First-principles data

PBEsol run on MgPb4Se5 (C2/m) finished: volume = 26.8 Å³/atom
r2SCAN run on Magnéli phase Ti6O11 (P-1) finished: density of states within about 0.4 eV of the Fermi level = 0.425 states/eV per atom, spin polarisation near the Fermi level = 52.87 %, largest spin moment on one atom = 0.388 μB